Calculated properties

monoclinic HfO2 (space group P21/c), Nb on Hf's site, charge -1, spin 1, about C1 symmetry, nucleus: O with 3 Hf at 2.12 to 2.23 Å and 1 Nb at 2.22 Å, 2.22 Å from the atom with the most spin | PBEsol on HSE06 geometries | ¹⁷O Fermi contact term: 0.80 MHz | A_dip(¹⁷O) (A∥ = A_iso + 2A_dip): -2.36 MHz | nuclear quadrupole coupling constant of ¹⁷O: -1.11 MHz | net unpaired spin inside the atomic Voronoi polyhedron: 0.063 electrons
quartz (SiO2) (space group P3_221), complex formed by an arsenic-on-silicon substitution and a carbon-on-oxygen substitution, charge 0, spin 1/2, about C1 symmetry, nucleus: O with 1 Si at 1.61 Å and 1 As at 1.79 Å, 2.67 Å from the atom with the most spin | PBEsol on HSE06 geometries | ¹⁷O Fermi contact term: -13.5 MHz | A_dip(¹⁷O) (A∥ = A_iso + 2A_dip): -3.54 MHz | nuclear quadrupole coupling constant of ¹⁷O: -5.85 MHz | net unpaired spin inside the atomic Voronoi polyhedron: 0.021 electrons